DFT results

DFT-r2SCAN gives a Zn atom (neighbours O at 1.93, 1.98, 2.06 and 2.13 Å; nearest metal Zn at 2.80 Å; 3.3 Å from the defect) at interstitial H (charge +1; as a hydroxyl; nearest metals In at 2.5 Å, Zn at 2.6 Å, Zn at 2.8 Å, Ga at 2.9 Å and Zn at 3.2 Å) in a-InGaZnO4 at a low density of 5.53 g/cm³ (remark: not checked against measurements; a learned potential made the glass; without the cell's charged background, about 0.2 eV higher per unit of positive charge; with the core hole its sign may differ) a Zn 1s BE shift (initial state only) vs. mean Zn BE of the defect-free film of 0.65 eV and a ΔEB(Zn 1s, initial state) with respect to the same site in the defect-free cell of -0.46 eV.